Task: estimate the transition-state theory on r2SCAN+rVV10 result for the reaction MoOF4 → MoOF3* + F* at a full inhibitor layer of acetylacetone (enol) (bound by Hacac → C5H7O2* + ½ H2; 3.4 per nm²), less one molecule per cell, on bare TiN(100) slab (1.78 nm² supercell, gas pressure 10 Pa) (remark: not checked against measurements; its electronic state is in doubt; with estimated vibrations).
Answer: log10 of the reaction probability per collision (400 °C) 0.0